t-selenium, (10-10)-plane biaxial strain: -1.5%; HSE06+D3; unit-cell edge length c: 4.827 angstrom; theoretical density: 4.469 g/cm³; average distance from each atom to its closest neighbor: 2.344 angstrom; shortest Se–neighbor distance in the first coordination shell: 2.344 angstrom; first-shell Se bond distance (max.): 2.344 angstrom [observed: unstrained Se (hexagonal chains, P3121): density = 4.81 g/cm³ (298 K); unstrained Se (hexagonal, P3121): a = 4.366, c = 4.959 Å (298 K)]
ordered In0.25Al0.75Sb [I-42m], (100)-plane biaxial strain: +2%; r2SCAN; unit-cell edge length c: 12.78 angstrom; theoretical density: 4.519 g/cm³; average distance from each atom to its closest neighbor: 2.711 angstrom; shortest In–neighbor distance in the first coordination shell: 2.839 angstrom; first-shell In bond distance (max.): 2.839 angstrom; perpendicular strain ε⊥ along the (100) normal: -1.967 %